DFT results

## Mn7Sb2S10 (C2/m)
HSE06 hybrid DFT results
computed band gap: 1.90 eV

## Li2BiInS4 (P2/c)
r2SCAN meta-GGA results
remark: without LO-TO splitting
highest phonon wavenumber at q = 0 (without LO–TO splitting): 315 cm⁻¹

## CoNi3 (P63/mmc), (10-10) surface
r2SCAN meta-GGA results
electron work function: 4.80 eV

## Sc2TlC (P63/mmc)
r2SCAN meta-GGA results
calculated density: 6.82 g/cm^3
formation energy with respect to competing phases: -2 meV/atom
cohesive energy of the solid: 5.08 eV/atom
D(E_F): 0.24 per eV per atom

## AlB2-type ZrB2
r2SCAN meta-GGA results
v_F (rms): 9.55 10⁵ m/s
plasma frequency along the a axis: 4.61 eV
plasma frequency along the b axis: 4.61 eV
c-axis plasma frequency: 4.44 eV

## Ba(IO3)2 (C2/c)
r2SCAN meta-GGA results
pressure dependence of the mean index of refraction d⟨n⟩/dP: 41.26 10⁻³ per GPa
maximum stress-optic coefficient: 51.54 per TPa
highest AO figure of merit for longitudinal acoustic waves: 69.77 10⁻¹⁵ s³/kg
highest value of the Brillouin figure n⁷p²/(ρv): 662.7 10⁻⁹ m² s/kg

## AuScO2 (R-3m)
r²SCAN, quasi-harmonic to first order results
r2SCAN-calculated average linear thermal expansivity at T = 300 K: 5.6 10⁻⁶/K
mean α_L (r²SCAN, 300–1000 K): 6.9 10⁻⁶/K
r2SCAN-calculated mean Grüneisen constant at 300 K: 0.98
r2SCAN thermal pressure coefficient at 300 K: 2.36 MPa/K

## CaTaNbO4 (Pma2), temperature: 300
Boltzmann equation in r²SCAN results
mean κ_lat at T = 300 K obtained by solving the phonon Boltzmann equation with r2SCAN force constants: 24.03 W m-1 K-1
lattice thermal conductivity along the least conductive direction at 300 K (r2SCAN): 7.56 W m-1 K-1
κ_L,max/κ_L,min (r2SCAN, 300 K): 4.4
mode-averaged phonon linewidth normalized by frequency at 300 K with the r2SCAN meta-GGA: 0.5 %
wave-like tunneling fraction of the lattice thermal conductivity at 300 K from the Boltzmann transport equation with r2SCAN: 1.44 %